Computed values

Within RPBE on r²SCAN+rVV10 geometries, one Cs atom on defect-free freestanding single-layer 1H-MoTe2 (remark: the same calculation in r2SCAN+rVV10 missed its lab check) is found to have a binding energy (at its deepest site, against the free atom, positive if bound) of 0.98 eV and an energy relative to the free atom (at the transition state for passing through) of 6.65 eV.
Within RPBE on r²SCAN+rVV10 geometries, single Li atom on free-standing ML 1H-MoTe2 with one empty Te column (remark: the same calculation in r2SCAN+rVV10 missed its lab check) is found to have a binding energy (at its deepest site, against the free atom, positive if bound) of 1.93 eV, an energy relative to the free atom (at the transition state for passing through) of -0.39 eV, an energy relative to an adatom on the pristine sheet (at its deepest site) of -0.91 eV and an energy relative to an adatom on the pristine sheet (at the transition state for passing through) of 0.64 eV.
Within HSE06+rVV10 on r²SCAN+rVV10 geometries, isolated cadmium atom on a free-standing hexagonal BN monolayer with a quadruple vacancy, formed by removing one N atom and the three atoms bonded to it (remark: the same calculation in r2SCAN+rVV10 missed its lab check) is found to have a binding energy (at its deepest site, against the free atom, positive if bound) of 3.78 eV and an energy relative to an adatom on the pristine sheet (at its deepest site) of -3.61 eV.
lone ruthenium adatom on suspended monolayer 1H-MoTe2 with one oxygen dopant replacing an Te atom of the upper face was studied in rev-vdW-DF2 on r²SCAN+rVV10 geometries (remark: the same calculation in r2SCAN+rVV10 missed its lab check), where its binding energy (at its deepest site, against the free atom, positive if bound) equals 4.71 eV, its energy relative to the free atom (at the transition state for passing through) equals -2.84 eV, its energy relative to an adatom on the pristine sheet (at its deepest site) equals -1.69 eV and its energy relative to an adatom on the pristine sheet (at the transition state for passing through) equals 0.17 eV.
Within RPBE on rescaled r²SCAN geometries, the pair of off-center substitutional O atoms on Ni sites in nickel monoaluminide (NiAl) (Pm-3m, no. 221) (CsCl type structure, 108-site supercell, 2.36 Å apart, on lattice sites 2.86 Å apart, sharing 2 host neighbours, one O beside 4 Al, one O beside 4 Al and 1 Ni) (remark: not checked against measurements; may include binding to the vacancy beside O; the interaction reaches far, so further shells and periodic images may matter) is found to have a binding energy (positive if they attract) of 0.729 eV.
The Al-Ti complex formed by replacing two Cu atoms with one Al and one Ti in copper (Cu) (Fm-3m, no. 225) (108-site supercell, 3.55 Å apart, on lattice sites 3.57 Å apart, sharing 4 host neighbours) was studied in RPBE on rescaled r²SCAN geometries (remark: the same calculation in r2SCAN missed its lab check on indium's pairs in Cu and Ag), where its binding energy (positive if they attract) equals 0.046 eV.
Within rev-vdW-DF2 on r²SCAN+rVV10 geometries, Nb adatom on free-standing 1L 1H-WS2 with a V_W + 3V_S defect complex of adjacent sites, cut from the upper face (remark: the same calculation in r2SCAN+rVV10 missed its lab check) is found to have a binding energy (at its deepest site, against the free atom, positive if bound) of 9.28 eV, an energy relative to the free atom (at the transition state for passing through) of -8.47 eV, an energy relative to an adatom on the pristine sheet (at its deepest site) of -6.87 eV and an energy relative to an adatom on the pristine sheet (at the transition state for passing through) of -6.05 eV.
single Sb atom on free-standing ML 1H-MoTe2 with one empty Te column was studied in HSE06+rVV10 on r²SCAN+rVV10 geometries (remark: the same calculation in r2SCAN+rVV10 missed its lab check), where its binding energy (at its deepest site, against the free atom, positive if bound) equals 3.65 eV, its energy relative to the free atom (at the transition state for passing through) equals -3.69 eV, its energy relative to an adatom on the pristine sheet (at its deepest site) equals -3.16 eV and its energy relative to an adatom on the pristine sheet (at the transition state for passing through) equals -3.19 eV.
Interstitial N paired with Si substituting for Al in aluminum (Al) (Fm-3m, no. 225) (108-site supercell) was studied in PBEsol on rescaled r²SCAN geometries (remark: not checked against measurements; takes r2SCAN's k-mesh correction, which is too large for this functional), where its binding energy (of the most stable configuration found, positive if they attract) equals 0.041 eV.
Within r²SCAN+rVV10, one Li atom on free-standing monolayer h-BN with a single B vacancy, at 2% biaxial tension (remark: this method missed its lab check) is found to have a binding energy (at its deepest site, against the free atom, positive if bound) of 5.04 eV, an energy relative to the free atom (at the transition state for passing through) of -3.69 eV, an energy relative to bulk Li (at its deepest site) of -3.42 eV, an energy relative to bulk Li (at the transition state for passing through) of -2.06 eV, an energy relative to an adatom on the pristine sheet (at its deepest site) of -4.89 eV and an energy relative to an adatom on the pristine sheet (at the transition state for passing through) of -3.54 eV.
Within r²SCAN+rVV10, one Hf atom on free-standing graphene with a divacancy (remark: this method missed its lab check) is found to have a binding energy (at its deepest site, against the free atom, positive if bound) of 8.66 eV, an energy relative to the free atom (at the transition state for passing through) of -6.59 eV, an energy relative to bulk Hf (at its deepest site) of -1.97 eV, an energy relative to bulk Hf (at the transition state for passing through) of 0.09 eV, an energy relative to an adatom on the pristine sheet (at its deepest site) of -7.02 eV and an energy relative to an adatom on the pristine sheet (at the transition state for passing through) of -4.96 eV.
Within r²SCAN+rVV10, isolated cesium atom on a free-standing hexagonal BN monolayer with a quadruple vacancy, formed by removing one N atom and the three atoms bonded to it (remark: this method missed its lab check) is found to have a binding energy (at its deepest site, against the free atom, positive if bound) of 4.57 eV, an energy relative to the free atom (at the transition state for passing through) of -3.31 eV, an energy relative to bulk Cs (at its deepest site) of -3.79 eV, an energy relative to bulk Cs (at the transition state for passing through) of -2.54 eV, an energy relative to an adatom on the pristine sheet (at its deepest site) of -4.29 eV and an energy relative to an adatom on the pristine sheet (at the transition state for passing through) of -3.03 eV.
Within HSE06+rVV10 on r²SCAN+rVV10 geometries, one Ru atom on free-standing monolayer 1H-MoS2 with one S vacancy in the upper face, at 2% biaxial tension (remark: the same calculation in r2SCAN+rVV10 missed its lab check) is found to have a binding energy (at its deepest site, against the free atom, positive if bound) of 4.83 eV, an energy relative to the free atom (at the transition state for passing through) of -1.64 eV, an energy relative to an adatom on the pristine sheet (at its deepest site) of -2.22 eV and an energy relative to an adatom on the pristine sheet (at the transition state for passing through) of 0.98 eV.
single Ir atom on freestanding 1H-MoTe2 monolayer with one Te vacancy in the top Te layer was studied in HSE06+rVV10 on r²SCAN+rVV10 geometries (remark: the same calculation in r2SCAN+rVV10 missed its lab check), where its binding energy (at its deepest site, against the free atom, positive if bound) equals 6.57 eV, its energy relative to the free atom (at the transition state for passing through) equals -3.28 eV, its energy relative to an adatom on the pristine sheet (at its deepest site) equals -3.20 eV and its energy relative to an adatom on the pristine sheet (at the transition state for passing through) equals 0.08 eV.
single Mg atom on freestanding 1H-phase MoSe2 monolayer with both Se atoms removed from each of two neighbouring columns was studied in RPBE on r²SCAN+rVV10 geometries (remark: the same calculation in r2SCAN+rVV10 missed its lab check), where its binding energy (at its deepest site, against the free atom, positive if bound) equals 1.66 eV, its energy relative to the free atom (at the transition state for passing through) equals -0.73 eV, its energy relative to an adatom on the pristine sheet (at its deepest site) equals -1.64 eV and its energy relative to an adatom on the pristine sheet (at the transition state for passing through) equals -0.72 eV.
one W atom on a free-standing octahedral (1T) HfSe2 monolayer missing one Se atom from its upper face was studied in rev-vdW-DF2 on r²SCAN+rVV10 geometries (remark: the same calculation in r2SCAN+rVV10 missed its lab check), where its binding energy (at its deepest site, against the free atom, positive if bound) equals 5.17 eV and its energy relative to an adatom on the pristine sheet (at its deepest site) equals -0.25 eV.
Within r²SCAN+rVV10, isolated Ti atom on a suspended pristine GaS monolayer (remark: this method missed its lab check; a lower state that displaces an atom of the sheet isn't counted) is found to have a binding energy (at its deepest site, against the free atom, positive if bound) of 2.00 eV and an energy relative to bulk Ti (at its deepest site) of 2.87 eV.
Within RPBE on rescaled r²SCAN geometries, the Al-F pair (Al on Mo's site and F off-centre on a vacant Mo site) in Mo (Im-3m) (108-site supercell, 3.33 Å apart, on lattice sites 2.73 Å apart, sharing 1 host neighbour, F beside 5 Mo) (remark: the same calculation in r2SCAN missed its lab check on indium's pairs in Cu and Ag; may include binding to the vacancy beside F; may not be converged with the k-mesh) is found to have a binding energy (positive if they attract) of 0.040 eV.
Within r²SCAN+rVV10, single Nb atom on suspended monolayer h-BN with a six-atom nanopore (one ring missing) (remark: this method missed its lab check) is found to have a binding energy (at its deepest site, against the free atom, positive if bound) of 7.24 eV, an energy relative to bulk Nb (at its deepest site) of -0.48 eV and an energy relative to an adatom on the pristine sheet (at its deepest site) of -6.32 eV.
one Fe atom on free-standing pristine monolayer h-BN was studied in RPBE on r²SCAN+rVV10 geometries (remark: the same calculation in r2SCAN+rVV10 missed its lab check), where its binding energy (at its deepest site, against the free atom, positive if bound) equals -0.15 eV and its energy relative to the free atom (at the transition state for passing through) equals 4.75 eV.
Within HSE06+rVV10 on r²SCAN+rVV10 geometries, single Hf atom on free-standing monolayer 1H-MoS2 with a V_MoS6 vacancy complex (one Mo and its six S neighbours missing) (remark: the same calculation in r2SCAN+rVV10 missed its lab check; the empty opening is metastable) is found to have a binding energy (at its deepest site, against the free atom, positive if bound) of 8.74 eV and an energy relative to an adatom on the pristine sheet (at its deepest site) of -6.11 eV.
Within rev-vdW-DF2 on r²SCAN+rVV10 geometries, one F atom on free-standing monolayer h-BN with a divacancy (remark: barely checked against measurements) is found to have a binding energy (at its deepest site, against the free atom, positive if bound) of 6.38 eV, an energy relative to ½ F2 (at its deepest site) of -5.21 eV and an energy relative to an adatom on the pristine sheet (at its deepest site) of -4.30 eV.
Within HSE06+rVV10 on r²SCAN+rVV10 geometries, one bismuth atom on an unsupported, defect-free monolayer of 1T-HfSe2 (remark: the same calculation in r2SCAN+rVV10 missed its lab check; may not be converged) is found to have a binding energy (at its deepest site, against the free atom, positive if bound) of 0.32 eV and an energy relative to the free atom (at the transition state for passing through) of 2.75 eV.
Within HSE06+rVV10 on r²SCAN+rVV10 geometries, one Mn atom on free-standing monolayer h-BN with a single B vacancy, at 2% biaxial tension (remark: the same calculation in r2SCAN+rVV10 missed its lab check) is found to have a binding energy (at its deepest site, against the free atom, positive if bound) of 7.80 eV and an energy relative to the free atom (at the transition state for passing through) of -7.38 eV.
one K atom adsorbed on suspended graphene with an SW(55-77) defect was studied in RPBE on r²SCAN+rVV10 geometries (remark: the same calculation in r2SCAN+rVV10 missed its lab check), where its binding energy (at its deepest site, against the free atom, positive if bound) equals 1.32 eV, its energy relative to the free atom (at the transition state for passing through) equals 10.63 eV, its energy relative to an adatom on the pristine sheet (at its deepest site) equals -0.43 eV and its energy relative to an adatom on the pristine sheet (at the transition state for passing through) equals 11.51 eV.
single Ru atom on S-deficient freestanding monolayer 1T-TiS2, with a closest pair of S atoms removed from the top and bottom surfaces was studied in RPBE on r²SCAN+rVV10 geometries (remark: the same calculation in r2SCAN+rVV10 missed its lab check; includes a lasting relaxation of the sheet; the empty opening is metastable), where its binding energy (at its deepest site, against the free atom, positive if bound) equals 4.66 eV, its energy relative to the free atom (at the transition state for passing through) equals -3.71 eV, its energy relative to an adatom on the pristine sheet (at its deepest site) equals -0.25 eV and its energy relative to an adatom on the pristine sheet (at the transition state for passing through) equals 0.69 eV.
Within r²SCAN+rVV10, one Ni atom on free-standing graphene with a single C vacancy (remark: this method missed its lab check) is found to have a binding energy (at its deepest site, against the free atom, positive if bound) of 6.65 eV, an energy relative to the free atom (at the transition state for passing through) of -4.68 eV, an energy relative to bulk Ni (at its deepest site) of -1.80 eV, an energy relative to bulk Ni (at the transition state for passing through) of 0.17 eV, an energy relative to an adatom on the pristine sheet (at its deepest site) of -5.45 eV and an energy relative to an adatom on the pristine sheet (at the transition state for passing through) of -3.49 eV.
Within HSE06+rVV10 on r²SCAN+rVV10 geometries, one Cr atom on free-standing monolayer 1H-MoS2 with two S vacancies, one in each face and as close as they can be (remark: the same calculation in r2SCAN+rVV10 missed its lab check) is found to have a binding energy (at its deepest site, against the free atom, positive if bound) of 2.79 eV and an energy relative to an adatom on the pristine sheet (at its deepest site) of -1.57 eV.
Ta single atom on free-standing 1L 1T-PtSe2 with one V_Pt was studied in HSE06+rVV10 on r²SCAN+rVV10 geometries (remark: the same calculation in r2SCAN+rVV10 missed its lab check; the atom pulls one of the sheet's from its place; a much deeper state that heals the lattice may be missing), where its binding energy (at its deepest site, against the free atom, positive if bound) equals 12.48 eV.
Within HSE06+rVV10 on r²SCAN+rVV10 geometries, one Hf atom on free-standing monolayer 1H-MoSe2 with one Se vacancy in the upper face (remark: the same calculation in r2SCAN+rVV10 missed its lab check) is found to have a binding energy (at its deepest site, against the free atom, positive if bound) of 7.21 eV and an energy relative to an adatom on the pristine sheet (at its deepest site) of -5.00 eV.
Within r²SCAN+rVV10, an Cs atom adsorbed on free-standing defective graphene with a tetravacancy, one C and its first-neighbour shell being absent (remark: this method missed its lab check) is found to have a binding energy (at its deepest site, against the free atom, positive if bound) of 3.29 eV, an energy relative to the free atom (at the transition state for passing through) of 3.30 eV, an energy relative to bulk Cs (at its deepest site) of -2.51 eV, an energy relative to bulk Cs (at the transition state for passing through) of 4.07 eV, an energy relative to an adatom on the pristine sheet (at its deepest site) of -1.54 eV and an energy relative to an adatom on the pristine sheet (at the transition state for passing through) of 5.04 eV.
Within r²SCAN+rVV10, single Y atom on free-standing ML 1H-MoSe2 with one empty Se column (remark: this method missed its lab check) is found to have a binding energy (at its deepest site, against the free atom, positive if bound) of 5.15 eV, an energy relative to the free atom (at the transition state for passing through) of -2.57 eV, an energy relative to bulk Y (at its deepest site) of -0.81 eV, an energy relative to bulk Y (at the transition state for passing through) of 1.76 eV, an energy relative to an adatom on the pristine sheet (at its deepest site) of -2.99 eV and an energy relative to an adatom on the pristine sheet (at the transition state for passing through) of -0.41 eV.